{"formula": "O-vacancy defect close to the Al2O3-on-InP(001) interface (InP termination: In)", "case": "5.8 Å into the amorphous Al2O3 from interface 1, the upper cation-terminated (001) face of InP against Al2O3, at a site bonded to 3 Al", "xc": "HISS", "remark": "one site in one model; shallow levels aren't counted; a nearby site is lower; a lower state of another sort isn't counted; a lower structure may be missing", "stable charge state across the InP band gap [e]": 2}
{"formula": "cubic TiN", "sg": "Fm-3m", "case": "freestanding 2.96 nm thick membrane with (100) surface orientation, made, decomposed using atomic-sphere projections, conduction along [011] at 300 K, film of 14 atomic planes", "xc": "DFT-r2SCAN", "proportion of conductance from surface states in the ballistic limit (weight within 5 Å of the surface exceeding 75%) [%]": 2}
{"formula": "SiF2N(CH3)2 adsorbed on Si/Ti-terminated C54-TiSi2(131) (axes a < b < c)", "xc": "rev-vdW-DF2", "maximum Si–F bond distance in the adsorbate [Å]": 1.80}
{"formula": "HfO2", "sg": "Pca21", "case": "Zr on Hf's site next to a vacancy of O, charge +1, spin 1/2, on the O site with 3 Hf at a mean 2.10 Å, about C1 symmetry, nucleus: Zr with 6 O at 2.11 to 2.21 Å, part of the defect and with the most spin", "xc": "DFT-HSE06", "remark": "the isotropic part is numerically unsure by about 3 MHz; the electron may be partly the host's own; the isotropic part lacks core polarization", "smallest-magnitude principal value of the ⁹¹Zr hyperfine tensor [MHz]": -111, "intermediate-magnitude principal value of the ⁹¹Zr hyperfine tensor [MHz]": -114, "A(⁹¹Zr) principal value (largest in magnitude) [MHz]": -159}
{"formula": "solid Gd(C13H23)3 (C13H23 has SMILES C=C(C=C([CH2-])C(C)(C)C)C(C)(C)C)", "case": "hypothetical molecular crystal, P-1, primitive cell containing 2 f.u., structure prototype: the Nd analog", "xc": "PBE0-D4//rev-vdW-DF2", "remark": "the same calculation in rev-vdW-DF2 missed its lab check on differences between like compounds", "electronic sublimation energy (no vibrational corrections) [kJ mol⁻¹]": 136.4, "estimated sublimation enthalpy ΔH_sub at 298 K (static ΔE_sub − 2RT) [kJ mol⁻¹]": 131.5, "D4 term of the sublimation energy excluding zero-point and thermal effects [kJ mol⁻¹]": 167.6}
{"formula": "protonolysis reaction HfI4 + (CH3)3CNH2 → Hf((CH3)3CNH)I3 + HI in the gas phase", "xc": "PBE0-D3(BJ)//ωB97X-D3(BJ)", "remark": "the same calculation in ωB97M-V missed its lab check on activation energies; the saddle lies below the separated products", "298 K activation enthalpy for the singlet channel measured from the separated-reactant asymptote [kJ mol⁻¹]": 45.1}
{"formula": "α-Al2O3", "case": "Os_Al, q = +2, S = 3/2, approximately C3 symmetry", "xc": "DFT-HSE06", "integrated spin density summed over all Al sites [electrons]": 0.06, "integrated spin density summed over all O sites [electrons]": 0.88, "integrated spin density summed over all Os sites [electrons]": 2.07}
{"formula": "bare, unpassivated NiSi(010) (space group No. 62, Pnma setting, b shortest)", "case": "C atom (in C8H24N4Ta; bonded to 3 H and N; one of 8 alike) of reacted Ta(NMe2)5 (split into C8H24N4Ta (on Ni and Si) and C2H6N (on Ni and Si)), surface coverage 0.44 nm⁻²", "xc": "r²SCAN on r²SCAN+rVV10 geometries", "remark": "the thin slab distorts; the surface is metastable, as it has a lower form; other products may be lower", "ground-state partial charge on C from Bader analysis [e]": 0.32, "max–min spread in initial-state C 1s chemical shifts among like atoms [eV]": 0.31}
{"formula": "monoclinic ZrO2", "sg": "P21/c", "case": "La on Zr's site next to interstitial H, charge -1, spin 1/2, about C1 symmetry, nucleus: Zr with 7 O at 2.09 to 2.27 Å, 3.32 Å from the atom with the most spin", "xc": "DD-PBE0 on HSE06 geometries", "remark": "not checked against measurements; this charge is never the stable one; the sign means little, as η is near 1", "C_Q(⁹¹Zr) [MHz]": -18.7}
{"formula": "AlN(10-10) terminated by one OH per surface Al atom and one H per surface N atom", "case": "recoil ejection of H from the surface, primary knock-on atom H in the topmost position, 1 H–O bond to the slab, directed along the normal toward vacuum, 0.93 nm² cell, 0 K", "xc": "r²SCAN molecular dynamics", "remark": "not checked against measurements", "threshold energy for recoil ejection [eV]": 6.25, "recoil threshold in units of the frozen-atom removal energy": 1.13}
{"formula": "amorphous In-Ga oxide (In:Ga = 1:5)", "case": "O atom (bonded to 1 In and 2 Ga; 3.20 Å from the defect) at an O vacancy (charge +2; the missing O was bonded to 3 Ga; nearest metals Ga at 1.6 Å, Ga at 2.0 Å, Ga at 2.1 Å, In at 2.9 Å and Ga at 3.6 Å)", "xc": "DFT-r2SCAN", "remark": "not checked against measurements; a learned potential made the glass; without the cell's charged background, about 0.2 eV higher per unit of positive charge; with the core hole its sign may differ", "initial-state O 1s core-level binding energy shift relative to the O average in the defect-free film [eV]": -0.58, "initial-state ΔBE(O 1s) vs. the same atom without the defect [eV]": -0.26}
{"formula": "CdTe (F-43m) with Li on 6.25% of the Cd sites (9.0×10²⁰ cm⁻³)", "case": "periodic array of neutral dopants, at the undoped r2SCAN+rVV10 lattice, no spin-orbit coupling", "xc": "HSE06 on r²SCAN geometries", "remark": "this method missed its lab check", "ΔE_BM (pristine host, rigid-band model, equal hole density) [eV]": 0.392, "m_opt (pristine host, rigid-band model, equal hole density) [m0]": 0.616, "bare plasma frequency ω_p of the pristine host under rigid-band p-type doping to the same carrier density [eV]": 1.42}
{"formula": "LaF3(0001)", "case": "ligand transfer F* + BCl3 → Cl* + BFCl2, which hands Cl to a top La atom (originally bonded to 9 F; already with 1 Cl in place of as many F), 1.33 nm² cell", "xc": "ωB97M-V//r²SCAN+rVV10", "remark": "not checked against measurements", "lowest bound-state energy found, referenced to the separated reactants [eV]": -2.08}
{"formula": "4H-SiC", "sg": "P63mc", "case": "B on Si's site next to Mg on Si's site, 4H polytype, charge 0, spin 3/2, on the quasi-cubic site of Si and the quasi-cubic site of Si, about C1 symmetry, nucleus: B with 4 C at 1.67 to 1.77 Å, part of the defect, 1.67 Å from the atom with the most spin", "xc": "DD-PBE0 on HSE06 geometries", "remark": "the ground state is unsure", "isotropic ¹¹B hyperfine coupling constant [MHz]": -6.64, "¹¹B anisotropic hyperfine constant b (A∥ = a + 2b) [MHz]": 0.67, "net unpaired spin inside the atomic Voronoi polyhedron [electrons]": 0.006}
{"formula": "amorphous mixed oxide of indium, gallium and zinc in the atomic proportions 3:2:1", "case": "Ga atom (bonded to 5 O at 1.86 to 2.05 Å), pristine structure from quench run 4", "xc": "LAK on r²SCAN geometries", "remark": "such values missed their lab check; a learned potential made the glass", "⁷¹Ga NMR quadrupolar coupling parameter C_Q [MHz]": -20.7}
{"formula": "α-AlF3(01-12) with a single AlF3 ad-unit", "case": "ligand transfer F* + Zn(CH3)2 → CH3* + ZnF(CH3), which hands CH3 to the added Al atom (originally bonded to 5 F), cell area 1.92 nm²", "xc": "RPBE//r²SCAN+rVV10", "remark": "not checked against measurements", "lowest bound-state energy found, referenced to the separated reactants [eV]": -0.72, "ΔE_rxn from the most strongly bound state found to the separated products [eV]": 1.30}
{"formula": "amorphous mixed oxide of indium, gallium and zinc in the atomic proportions 2:3:1", "case": "Ga atom (bonded to 4 O at 1.81 to 1.87 Å), pristine structure from quench run 8", "xc": "LAK on r²SCAN geometries", "remark": "such values missed their lab check; a learned potential made the glass", "⁷¹Ga NMR quadrupolar coupling parameter C_Q [MHz]": -11.1}
{"formula": "hexagonal NbSi2", "sg": "P6222", "case": "vacancy-mediated calcium diffusion, replacing silicon, with a silicon-site vacancy as its partner", "xc": "RPBE on r²SCAN geometries", "remark": "not checked against measurements; activation energies built on it missed their lab check", "migration energy along [001] [eV]": 1.80, "E_m (3D), upper bound [eV]": 2.12, "peak energy of the highest impurity–vacancy exchange step, measured from the most strongly bound impurity–vacancy pair [eV]": 1.70}
{"formula": "HCOOH(a) → CHOH(a) + O(a) on Ru(0001) precovered with 0.6 p-cymene/nm²", "case": "1.59 nm² cell, cymene: p-cymene", "xc": "harmonic transition-state theory on rev-vdW-DF2", "remark": "this method missed its lab check on clean surfaces' barriers; an adsorbed state may be short-lived", "log10(k_rev/s⁻¹) at 300 °C, per site at unit coverages": 3.4}
{"formula": "perovskite (BaZrO3)_8 containing 1 Zr-site Al and 1 O-site F", "case": "stress-free P4 cell, most stable ordering found, pseudocubic frame with a ≤ b ≤ c", "xc": "r²SCAN+rVV10", "remark": "not checked against measurements; its symmetry isn't settled", "a [Å]": 4.152, "unit cell parameter b [Å]": 4.152, "cell length c [Å]": 4.184, "formula-unit volume [Å³]": 72.13, "mean octahedron–anion–octahedron bond angle [deg]": 176.8}
{"formula": "monoclinic Ga2O3", "case": "Fe_Ga, octahedrally coordinated Ga site, +1 charge state, spin with 2 unpaired electrons, without carrier scattering, 1e20 cm⁻³ defects", "xc": "HSE06 (partly with r²SCAN force constants) + T-matrix and Boltzmann transport", "remark": "the same calculation in r2SCAN missed its lab check on dopants that give free carriers; the defect's scattering is probably a little low; leaves out scattering by the defect's spin or reorientation; the change in the bonds probably reaches beyond the atoms calculated", "average inverse relaxation time for phonon-defect scattering at 1.5 THz [ns⁻¹]": 0.43, "average inverse relaxation time for phonon-defect scattering at 2 THz [ns⁻¹]": 2.3, "average inverse relaxation time for phonon-defect scattering at 3 THz [ns⁻¹]": 8.2, "average inverse relaxation time for phonon-defect scattering at 4 THz [ns⁻¹]": 35, "average inverse relaxation time for phonon-defect scattering at 6 THz [ns⁻¹]": 46}
{"formula": "the reaction AlH3(N(CH3)3)* → AlH2(N(CH3)3)* + H* on Al-terminated Al3Ti(110) precovered with 15.0 F per nm²", "case": "1.4 nm² cell", "xc": "harmonic transition-state theory on optB88-vdW//rev-vdW-DF2", "remark": "the same calculation in rev-vdW-DF2 missed its lab check on clean surfaces' barriers; the layer has a lower arrangement that the search missed; the barrier may be far too high, as the path may not begin at the reactant's lowest pose; the surface itself rearranges; counts from the reactant's rearranged layer; the top may be too high, as its layer is in a higher form than the reactant's; may include a further rebuilding of the surface; any barrier to entering the layer is left out; may be too fast, as any rise to the separated fragments isn't counted", "decadic logarithm of the reactive sticking coefficient at 300 °C in the absence of blocking by the layer": -5.4}
{"formula": "amorphous mixed oxide of indium, gallium and zinc in the atomic proportions 10:1:1", "case": "In atom (bonded to 5 O and 1 H; to 6 O without the defect; 2.32 Å from the defect) at an O vacancy holding one H (charge +1; as H on metal; the missing O was bonded to 2 In and 1 Ga; nearest metals Ga at 2.0 Å, In at 2.3 Å, In at 2.7 Å, Zn at 3.7 Å and Ga at 3.8 Å)", "xc": "HSE06 on r²SCAN geometries", "remark": "such values missed their lab check, which had only other elements; a learned potential made the glass", "¹¹⁵In nuclear quadrupole coupling constant (C_Q) [MHz]": 361}
{"formula": "1T-HfS2", "case": "Pt_Hf, atoms exchanged with reservoirs of the pure elements", "xc": "r²SCAN+rVV10 with HSE06 band edges", "remark": "not checked against measurements", "defect formation energy with E_F halfway between the VBM and CBM [eV]": 4.93, "equilibrium charge state for a mid-gap Fermi level [e]": 0.00}
{"formula": "wurtzite ZnO", "case": "V_O-S_O, most stable configuration on the diffusion path", "xc": "DFT-PBEsol", "remark": "a rival form or path lies close; not checked against measurements", "relaxation volume (charge state +2, electron reservoir at the VBM) [Å³]": 25.3, "relaxation volume in charge state +2 with the Fermi level at the conduction band minimum [Å³]": 28.5}
{"formula": "hexagonal Ti5Si3", "sg": "P63/mcm", "case": "Zr_Si, chemical potentials bounded by the elemental phases or spontaneous vacancy formation, competing compounds not considered", "xc": "PBEsol on r²SCAN geometries", "remark": "not checked against measurements", "solution energy of Zr under Ti-rich conditions, relative to bulk Zr [eV]": 1.86, "solution energy of Zr under Si-rich conditions, relative to bulk Zr [eV]": 4.10}
{"formula": "a-InGaO (In:Ga = 1:2)", "case": "O atom (neighbours Ga at 1.78 Å (which has 4 O), In at 1.97 Å (4 O); 2.92 Å from the defect) at an O vacancy (charge 0; the missing O was bonded to 2 In and 1 Ga; nearest metals In at 1.8 Å, Ga at 1.8 Å, In at 2.5 Å, Ga at 3.6 Å and Ga at 3.6 Å), 1 eV broadening applied, energy calibrant: measured ZnO peak", "xc": "r²SCAN with a full core hole", "remark": "such values missed their lab check; a learned potential made the glass", "O K-edge absorption onset at a cross section of 0.25 Mb [eV]": 530.20, "intensity-weighted mean energy of the O K-edge absorption (528–548 eV) [eV]": 538.33, "position of the 1st of 4 absorption peaks at the O K edge [eV]": 530.8, "E_peak (O K-edge XAS, 2nd of 4 peaks) [eV]": 534.4, "hν at O K-edge XAS peak 3 of 4 [eV]": 538.2, "O K-edge XANES peak energy (peak 4 of 4) [eV]": 541.0}
{"formula": "P_Si substituent at a Si dangling-bond site with three N back-bonds near the Si3N4/polar-Al0.25Ga0.75N interfaces", "case": "N-face (000-1) Al0.25Ga0.75N/a-Si3N4 interface 2, 5.1 Å into the Si3N4", "xc": "TASK", "remark": "one site in one model; the glass itself may hold the carrier; the defect moves or rebonds away from this site; the same calculation in HSE06 missed its lab check", "(+2/0) charge transition level above the VBM of Al0.25Ga0.75N [eV]": 0.99}
{"formula": "C diffusion along the coincident-site Mo(110)/TiN(111) heterointerface (Ti-terminated TiN)", "case": "surface cell ratio 14:13, misorientation 0.8°, ε1 = 0.2% and ε2 = -2.7% in TiN", "xc": "DFT-r2SCAN", "remark": "this method missed its lab check; an idealized interface", "substitutional C energy relative to the most stable C site there [eV]": 2.90, "energy of the C interstitial relative to the lowest-energy C configuration there [eV]": 0.00}
{"formula": "amorphous Ga-Zn oxide (Ga:Zn = 1:5)", "case": "O atom (neighbours Ga at 1.89 Å (which has 4 O), Zn at 1.91 Å (4 O), Zn at 1.98 Å (4 O), Zn at 2.08 Å (4 O)), defect-free, quenched sample 2, 1 eV broadening, energy scale calibrated to ZnO's measured peak", "xc": "r²SCAN with half a core hole", "remark": "such values missed their lab check; a learned potential made the glass", "O K-edge absorption onset at a cross section of 0.25 Mb [eV]": 532.61, "intensity-weighted mean energy of the O K-edge absorption (528–548 eV) [eV]": 539.39, "position of the 1st of 2 absorption peaks at the O K edge [eV]": 537.5, "E_peak (O K-edge XAS, 2nd of 2 peaks) [eV]": 545.7}
{"formula": "zinc blende Zn0.67Mg0.33O doped with Sc on 12.5% of cation sites, charge-compensated by cation vacancies on 6.25% of cation sites", "case": "fully relaxed, single Zn23Mg16Sc6O48 SQS", "xc": "HSE06 on r²SCAN+rVV10 geometries", "remark": "not checked against measurements", "VBM relative to wurtzite, aligned at the anions [eV]": -0.38, "CBM relative to wurtzite CBM (aligned at the anions) [eV]": -0.14}
{"formula": "wurtzite GaN", "case": "Pd_Ga, charge +1, spin 1, about C3v symmetry, nucleus: Ga with 4 N at 1.93 to 2.00 Å, 3.23 Å from the atom with the most spin, mean of 3 alike", "xc": "PBEsol on HSE06 geometries", "⁶⁹Ga quadrupolar coupling constant C_Q [MHz]": 15.6, "net unpaired spin inside the atomic Voronoi polyhedron [electrons]": 0.005}